r2SCAN meta-GGA gives TaW7 (space group Im-3m) a calculated band gap of 0.00 eV.